Computed values

compound & symmetry & theory & plasma frequency [eV] & rms Fermi velocity [×10⁵ m/s] & resistivity times mean free path [×10⁻¹⁶ Ω m²] & lowest plasma frequency [eV] & highest plasma frequency [eV] & resistivity times mean free path along best axis [×10⁻¹⁶ Ω m²] \\
\hline
Ga4PdNi3Y2 & P-4m2 & DFT (r2SCAN) & 4.31 & 4.65 & 13.0 & 3.05 & 4.82 & 10.5 \\